In the lab, Xe (solid, Fm-3m) shows a band gap of 9.28 eV (exciton absorption spectrum).
Task: estimate the r2SCAN+D3(BJ) result for Xe (P6_3/mmc).
Answer: theoretical smallest direct gap 6.941 eV

Task: estimate the LDA result for RbSrSb (P6_3/mmc).
Answer: energy of formation -0.91 eV per atom

Task: estimate the r²SCAN result for MgGa2Te4 (Ama2).
Answer: mean electron mass 0.14 electron masses

Q: What does PBEsol give for MgTaAg6 (P4/mmm)?
A: The energy of formation is 0.19 eV per atom.

Task: estimate the PET-MAD-S 1.6 (machine-learned potential) result for Ag3Zn2F7 (I4/mmm).
Answer: energy of formation -1.87 eV per atom

Task: estimate the MS-B86bl result for Be3Hg3SeTe5 (P3m1) (+2% uniaxial strain along [0001]).
Answer: energy relative to the unstrained cell 3.229 meV/atom and uniaxial stress, positive in tension 1.851 GPa

Task: estimate the r²SCAN result for Mn2P (P63/mmc).
Answer: bulk modulus 226 GPa

Q: What does WC give for Cr2Al (P-3m1) (120° spiral magnetic order)?
A: The theoretical band gap is 0.00 eV.

Task: estimate the LDA result for TaRuAgAl (F-43m).
Answer: density of states within about 0.2 eV of the Fermi level 0.933 states/eV per atom and mean Fermi velocity 2.618 10⁵ m/s

Task: estimate the r²SCAN result for Sr2PbO4 (P2_1/c) (remark: doubtful: two programs disagree under PBEsol).
Answer: hole mass (harmonic mean over directions) 2.237 m_e

Task: estimate the r²SCAN result for Mo7Cu (I4/mmm) (on the lattice of V7Cu).
Answer: theoretical band gap 0.00 eV

Q: What does evGW0@r2SCAN give for GaAlSb2 (P3m1)?
A: The theoretical smallest direct gap is 1.105 eV.

Task: estimate the EAM (force field) result for Co2Pt2Ni (Imm2).
Answer: volume 12.5 Å³ per atom

Task: estimate the PET-OMAD-S (machine-learned potential) result for SrLaRu2Si2 (P4mm).
Answer: lowest optical phonon at the zone centre (negative if imaginary) 108.2 cm⁻¹

Task: estimate the OFR2 result for Y3Tl (Pm-3m).
Answer: density of states within about 0.2 eV of the Fermi level 1.498 states/eV per atom and mean Fermi velocity 2.272 10⁵ m/s

Q: What does r²SCAN give for HfSnO4 (P-4m2)?
A: The mean electron mass is 0.31 electron masses.